DFT results

a-Ta–Al–La–Si–O (14.8 at.% Ta, 10.5 at.% Al, 6.7 at.% La, 1.7 at.% Si and 66.3 at.% O) by r²SCAN (remark: a learned potential made the glass) => formation energy -3.187 eV/atom
a-Si–B–Zr–O (19.5 at.% Si, 12.8 at.% B, 3.2 at.% Zr and 64.5 at.% O) by r²SCAN (remark: a learned potential made the glass) => static dielectric constant 4.31
a-GeSbSeS (atomic ratio Ge:Sb:Se:S = 11.5:24:38.1:26.4) by r2SCAN+D3 (remark: a learned potential made the glass) => calculated gap without tail states 1.85 eV
a-AgGe₂Te₄Se₃ by r²SCAN (remark: a learned potential made the glass) => static dielectric constant 21.6